When zinc metasilicate (space group Pmma, orthorhombic) is calculated with rev-vdW-DF2, the electron band mass is 0.39 m_0. When Cs4TaNb3N8 (space group P-4) is calculated with LAK, the electron band mass is 0.45 m_0. We ran WC on NaLiGeTeO$_{6}$ (space group R3, rhombohedral) (constrained to the NaLiTiTeO$_{6}$ lattice) and found that its electron band mass is 0.47 m_0. When ordered Cs$_{0.5}$K$_{0.5}$HBr$_{2}$ (space group I422, tetragonal) is calculated with r²SCAN, the electron band mass is 0.38 m_0.